crystal & symmetry & method & remark & net magnetization [μB per atom] & experiment \\
\hline
La$_{3}$HfSb$_{5}$ & P6$_{3}$/mcm & r²SCAN+rVV10 & - & 0.00 & - \\
Ba$_{6}$Mo$_{3}$O$_{11}$ & Immm & r²SCAN+U & - & 0.00 & - \\
CaCo$_{2}$RuB$_{2}$ & Cmmm & r2SCAN & - & 0.00 & - \\
SrLu$_{2}$Al$_{2}$O$_{7}$ & I4/mmm & PBE0 & - & 0.00 & - \\
Mo$_{3}$CoB$_{3}$ & Cmcm & r2SCAN & - & 0.00 & - \\
Bi$_{2}$UO$_{6}$ (bismuth uranate) & P$\bar{3}$m1 & r2SCAN & - & 0.00 & - \\
Li$_{2}$CaSn & P6$_{3}$mc & HSE06 & - & 0.00 & - \\
V$_{4}$Mo$_{3}$Cr$_{2}$Sn & Cm & PBE & - & 0.00 & - \\
FeRhIr & Amm2 & r2SCAN & - & 0.00 & - \\
Sr$_{2}$Ni$_{5}$O$_{10}$Br$_{2}$ & P$\bar{1}$ & r²SCAN+rVV10 & the magnetic order is undecided & 0.00 & - \\
CaHfO3 & R3c & r²SCANh & - & 0.00 & - \\
SbICl$_{8}$ & Cm & r²SCAN+D4 & - & 0.00 & - \\
LiOsO$_{3}$ (lithium osmate) & R$\bar{3}$ & r2SCAN & - & 0.60 & - \\
LiNi$_{2}$RhO$_{4}$ & Cmmm & r²SCAN+U & - & 0.00 & - \\
ThMgAl & P$\bar{6}$2m & r2SCAN & the magnetic order is undecided & 0.05 & - \\
CuMnF4 & C2/m & HSE06 & - & 0.67 & - \\
MnFeVTe$_{3}$ & R3m & r2SCAN & - & 0.00 & - \\
Nb3N4 & I-43d & r2SCAN & - & 0.00 & - \\
CuBeP & F$\bar{4}$3m & PBE & - & 0.00 & - \\
SrSbO2Cl & Cmmm & r²SCAN+rVV10 & - & 0.00 & - \\
LaCoO$_{3}$ (lanthanum cobaltite) & P$\bar{1}$ & r²SCANh & - & 0.40 & LaCoO3 (phase not stated): saturation moment per atom 0.12 μB (10 K, tensile-strained epitaxial film on LSAT(110), magnetization curve) \\
RbCuMn$_{3}$S$_{4}$ & Ima2 & PBE & - & 0.00 & - \\
NiVN & P4/nmm & r2SCAN & - & 0.00 & - \\
CsAu3TiS4 & P-43m & r²SCAN+rVV10 & - & 0.00 & - \\
NaAuCO3 & C2/c & r2SCAN & - & 0.00 & - \\
La$_{2}$MnFeSi$_{4}$ & Amm2 & r2SCAN & the magnetic order is undecided & 0.71 & - \\
ZrTiAs & P4/nmm & r2SCAN & - & 0.00 & - \\
Y$_{2}$Br$_{3}$ (yttrium sesquibromide) & C2/m & r²SCAN+D4 & - & 0.00 & - \\
LaAuOTe & P4/nmm & r²SCAN+rVV10 & - & 0.00 & - \\
NaRhGeO4 & P4122 & r2SCAN & - & 0.00 & - \\
AlTiSe$_{3}$ & Pnma & r2SCAN & the magnetic order is undecided & 0.00 & - \\
TlDyTe4 & P4/nbm & r2SCAN & 4f moments left out & 0.00 & - \\